Simulation summary

Task: estimate the PET-OMat-S (machine-learned potential) result for Ag5Au(10-10) (No. 189) (film thickness 8.6 Å).
Answer: surface energy σ 0.8 J/m²

Task: estimate the DFT-LDA result for Cu3PdPt2(1 1 0) (No. 123) (film thickness 3.9 Å).
Answer: computed bandgap 0.0 eV

Q: What does r2SCAN+D4 give for In3GaSe3S (Pmc21)?
A: The harmonic mean of the directional hole effective masses is 0.289 m₀.

Task: estimate the GGA-PBEsol result for a neutral O vacancy (next to 2 Sc) in Ba3Sc2WO9 (P-3m1) (30-atom cell, from the pure elements) (remark: doubtful).
Answer: E_f 5.9 eV